Simulation summary

Crystal & Space group & Method & Result \\
\hline
RbReF$_{6}$ & R$\bar{3}$m & r²SCAN & μ_0M_s 0.18 T \\
NaLiPuCl$_{5}$ & C2/c & r2SCAN+rVV10 & μ_0M_s 0.27 T \\
V$_{3}$Si$_{2}$ & P4/mbm & r²SCAN & μ_0M_s 0.14 T; spin polarization P at the Fermi energy 42 % \\
Tl$_{2}$PuBr$_{2}$Cl$_{4}$ & C2/m & r2SCAN+U & μ_0M_s 0.16 T \\
MoFe$_{2}$Pt & I$\bar{4}$m2 & r²SCAN & μ_0M_s 0.83 T; spin polarization P at the Fermi energy -23 % \\
TaFeRh6 & P4/mmm & r²SCAN & μ_0M_s 0.41 T; spin polarization P at the Fermi energy 6 % \\
CuPuH2Cl8 & P-1 & r2SCAN+rVV10 & μ_0M_s 0.13 T \\
Fr$_{2}$MnI$_{5}$ & I4mm & r2SCAN+U+rVV10 & μ_0M_s 0.12 T \\